Calculated properties

Calculations on the band of the umbrella of CH3 bonded to Si (3 modes per cell) at the reacting site after the step O-H* + SiMe3(NMe2) → O-SiMe3* + HNMe2 on OH-terminated monoclinic ZrO2(001) (7.5 bridging OH nm⁻²) (cell area 1.1 nm²) with r2SCAN+rVV10 (remark: not checked against measurements; the product may have lower forms) yield an IR intensity per cell from the dynamic dipole normal to the surface of 18 km/mol.
With PBEsol on r2SCAN geometries, we obtain for Cd migration by the vacancy mechanism in TiC (Fm-3m) (on C's site, paired with a vacancy of C) (remark: the same calculation in r2SCAN missed its lab check) a Q at fixed vacancy concentration of 2.97 eV.
Calculations on a 3-atom Mg nanocluster on the clean (10-10) face of wurtzite-type ZnO (lowest-energy structure found, unreacted with the surface) with DFT-PBEsol (remark: the same calculation in r2SCAN+rVV10 missed its lab check; a larger cell may hold a lower, longer shape; rests on an intact structure that is metastable against reacting with the surface) yield a −E_form per atom of the adsorbed cluster, relative to isolated adatoms (positive = stable) of -0.10 eV, a reaction energy for cluster(N) → cluster(N−1) + isolated adatom, all adsorbed of -0.57 eV, an excess energy per atom relative to the bulk metal of -0.15 eV and an average binding energy per atom of the supported cluster, free-atom reference (positive = bound) of 1.87 eV.
Calculations on cleavage on the (110) plane of TiO2 (I41/amd) (anatase structure, cut between atomic planes 1.34 Å apart, with Ti and O outermost on both sides) with DFT (r2SCAN) yield a broken-bond density of 15.6 per nm² and a longitudinal modulus along the plane normal of 325 GPa.
With r2SCAN on r2SCAN+rVV10 geometries, we obtain for the adsorbed product of the step InMe3 → InMe2* + Me* on (2×2)-O/Ru(0001) (0.25 ML, hcp hollow) (surface concentration Γ = 0.99 nm⁻²) (remark: the product may have lower forms) a post-adsorption work function φ of 3.81 eV.
Calculations on interstitial indium near the interface between amorphous HfO2 and the underlying amorphous In3GaZn2O8 (5.3 Å into the amorphous HfO2 from interface 1, bonded to 6 O at charge +3, bonded to 1 Hf + 4 O at charge +1, Fermi level at the VBM of amorphous In3GaZn2O8, against tetragonal In) with HISS (remark: one site in one model; includes a wider rearrangement of the stack; the defect moves or rebonds away from this site; not converged with the cell's size; a hybrid's energy for a metal is a doubtful reference; not checked against measurements) yield a defect formation energy in charge state +2 of -2.17 eV and a defect formation energy in charge state +1 of 0.43 eV.
With r2SCAN+rVV10, we obtain for the band of the Si-O stretch of OH bonded to Al and Si (one mode per cell) at the reacting site after the step O-SiMe3* + AlMe2(OiPr) → O-AlMe(OiPr)* + SiMe4 (earlier: SiMe3(NMe2) binds at O-H and loses NMe2 as HNMe2) on alpha-cristobalite SiO2 (101) surface carrying 4.9 × 10¹⁴ single silanols/cm² (cell area 1.6 nm²) (remark: the product may have lower forms) an average length of the bonds undergoing the stretching vibration of 1.689 angstrom and a longitudinal Cartesian force constant between the bonded atoms of 17.4 eV/Å².
Calculations on the gas-phase protolysis NbH3Cp2 + N2H4 → NbH3(NH2NH)Cp + CpH with transition-state theory with Eckart tunneling on ωB97M-V//ωB97X-D3(BJ) (remark: this method missed its lab check on rates) yield a log10 k at 100 °C (high-pressure limit, k in cm³ molecule⁻¹ s⁻¹) of -33.5, a log10 k at 200 °C (high-pressure limit, k in cm³ molecule⁻¹ s⁻¹) of -29.5, a log10 k at 300 °C (high-pressure limit, k in cm³ molecule⁻¹ s⁻¹) of -26.9 and a log10 k at 400 °C (high-pressure limit, k in cm³ molecule⁻¹ s⁻¹) of -24.9.
Calculations on 2-atom Zn nucleus on an Ir(111) substrate (lowest-energy structure found, unreacted with the surface) with DFT-PBEsol (remark: the same calculation in r2SCAN+rVV10 missed its lab check) yield a −E_form per atom of the adsorbed cluster, relative to isolated adatoms (positive = stable) of 0.01 eV, a reaction energy for cluster(N) → cluster(N−1) + isolated adatom, all adsorbed of 0.02 eV, an excess energy per atom relative to the bulk metal of -0.36 eV and an average binding energy per atom of the supported cluster, free-atom reference (positive = bound) of 1.95 eV.
With r2SCAN+rVV10, we obtain for a single Cl adatom on Rh(110) (remark: this method missed its lab check on barriers; the slab's magnetism may be an artefact) a lowest hopping diffusion barrier of 0.236 eV.
With r2SCAN+rVV10, we obtain for a substrate-free HfO2 film 5 cation layers thick, cut parallel to the (010) plane of the antipolar Pbca crystal (pristine surface, indexed using lattice parameters 10.0, 5.2 and 5.0 Å) (remark: not checked against measurements; it may have no barrier to the lower form; only metastable) a γ_surf (mean of both faces) of 2.23 J m-2, an energy with respect to the bulk monoclinic (P21/c) phase of 724.6 meV per cation, an E_rel with respect to the lowest minimum located for this film of 59 meV per cation and a vacuum-level difference ΔE_vac between the two sides (absolute value) of 0.00 eV.
With rev-vdW-DF2, we obtain for the HfSSe-on-GaSe heterobilayer in the AbbA BcA stacking, HfSSe planes Se-Hf-S bottom to top (site order bottom to top, uppercase = anion, coherently strained layers) (remark: not checked against measurements) an out-of-plane potential difference (top minus bottom, in vacuum) of -25.7 mV, an interlayer shear frequency ωS in the rigid-layer model of 14.1 1/cm and a LB mode frequency (rigid-layer approximation) of 27.6 1/cm.
Calculations on neutral In–As bond hydrolysis in In(OH)2(H2O)–AsH2 (InAs cluster model) in water (hydrolytic cleavage in neat water with 6 additional explicit waters) with r2SCAN-D4/SMD//B3LYP-D4 (remark: this method missed its lab check; the change with temperature is unreliable; the metal has fewer neighbors than in many solids, so may react far more easily than its film; the metal may hold too few waters; ωB97M-V's barriers on metals are below measured ones) yield a log10 of the Eyring rate constant per bond (s⁻¹) in pure water at 80 °C of -0.9 and a log10 of the Eyring rate constant per bond (s⁻¹) in pure water at 160 °C of 1.5.
With PBE0-D3(BJ)//ωB97X-D3(BJ), we obtain for gaseous Co(MeCp)(chd)⁻ (doublet, anion of: (1,3-cyclohexadiene)(methylcyclopentadienyl)cobalt) a change in electronic energy from doublet to quartet of 0.21 eV.
With r2SCAN on HSE06 geometries, we obtain for the Na(Mg)-Ti(Mg) complex in MgO (charge -1, spin 1, about C2v symmetry, nucleus: O with 5 Mg at 2.07 to 2.13 Å and 1 Ti at 2.17 Å, 2.17 Å from the atom with the most spin, mean of 2 alike) (remark: in a test radical the isotropic part was over 25% off the all-electron value) an a_iso(¹⁷O) of -0.55 MHz and an A_dip(¹⁷O) (A∥ = A_iso + 2A_dip) of -1.81 MHz.
With harmonic transition-state theory on rev-vdW-DF2, we obtain for the reaction HfCpNCl* + H* → HfCpN* + HCl* on Hf/N-terminated HfN(100) (remark: this method missed its lab check on barriers; only an estimate, as no saddle converged; a reactant or product has no intact minimum) a log10 of the forward rate constant in s⁻¹ at 200 °C, per site at unit coverages of -25.1, a log10 of the forward rate constant in s⁻¹ at 300 °C, per site at unit coverages of -18.5 and a log10 of the forward rate constant in s⁻¹ at 400 °C, per site at unit coverages of -13.9.